First-principles data

Formula, Functional, Remark, Valence offset (film less substrate) [eV], Conduction offset (film less substrate) [eV], experimental value
cubic GeTe (100) on B3 AlSb (110), r2SCAN+rVV10 with HSE06 band edges, -, 0.42, -0.85, -
t-HfO2 (100) on monoclinic Ba3As14 (010), r2SCAN+rVV10 with HSE06 band edges, -, -4.00, 0.55, -
cubic GaAs (110) on cubic SiGe (110), r2SCAN+rVV10, not checked against measurements, -0.30, -0.06, -
tetragonal Sr3Ti2O7 (001) on chalcopyrite CuInTe2 (001), r2SCAN+rVV10 with HSE06 band edges, -, -1.23, 1.39, -
"R-3c Ga2O3(01-12) on R-3c Al2O3(01-12), fit 2", r2SCAN+rVV10 with dielectric-dependent hybrid r2SCAN band edges, this method missed its lab check, 0.81, -3.60, "the interface of Al2O3 with Ga2O3: conduction band offset 3.16 eV (Al2O3's edge is the higher, single crystal, Al2O3 by PVD, XPS Kraut method); the interface of Ga2O3 with Al2O3: valence band offset 0.48 eV (in size, film on (-201) Ga2O3, XPS)"
cubic K2Se (110) on cubic AlP (110), r2SCAN+rVV10 with HSE06 band edges, -, -0.79, -0.10, -
"F-43m InAs(110) on P-4m2 InGaSb2(100) [zincblende (110)], fit 3", r2SCAN+rVV10 with HSE06 band edges, this method missed its lab check, -0.66, -0.48, -
tetragonal SnO2 (110) on hexagonal CdSe (10-10), r2SCAN+rVV10 with HSE06 band edges, -, -1.93, -0.54, -
cubic ZnS (110) on TiO2 (101) (I4_1/amd), r2SCAN+rVV10 with HSE06 band edges, -, 2.08, 1.89, -
tetragonal AgAlSe2 (101) on cubic InP (110), r2SCAN+rVV10 with HSE06 band edges, -, -0.66, 0.27, -
R-3m Ba3As2O8(01-12) on Fd-3m Co3O4(110), r2SCAN+rVV10 with HSE06 band edges, -, -1.83, 1.23, -
trigonal HfS2 (0001) on orthorhombic YBO3 (100), r2SCAN+rVV10 with HSE06 band edges, -, 0.27, -5.00, -